First-principles data

Sb-substituted Si3Ge (P-4m2, 1.04% of Si atoms replaced, dopant density 3.8×10²⁰ cm⁻³), chemically ordered alloy, supercell of neutral dopants, mm2 dopant site with 2 Si and 2 Ge nearest neighbors, lattice constants from undoped r2SCAN, SOC not included / HSE06 on r2SCAN geometries (remark: not checked against measurements; another form is close in energy, and other methods may prefer it) / band velocity relative to the undoped band's (corrected for the array's band folding, at the Fermi surface): 1 / spectral weight kept by the unfolded band (at the Fermi surface): 98 % / share of the band on Sb (at the Fermi surface): 2.6 % / share of the band on the replaced atom before doping (at the Fermi surface): 0.7 %